Calculated properties

r2SCAN+SOC gives Ti2CN (P4/mmm) an electronic DOS in a window of about ±0.2 eV centered on the Fermi energy of 0.309 states/eV per atom and a ⟨vF⟩ of 6.226 10⁵ m/s. PBEsol predicts that VNbO4 (Cmmm) (+3% biaxial strain in the (010) plane) has an electronic DOS in a window of about ±0.2 eV centered on the Fermi energy of 0.608 states/eV per atom, a spin polarisation near the Fermi level of 86.66 %, a maximum spin magnetic moment on a single atom of 1.285 Bohr magnetons, a strain energy Es of 30.94 meV atom⁻¹ and a mean in-plane normal stress in the tension-positive convention of 14.60 GPa.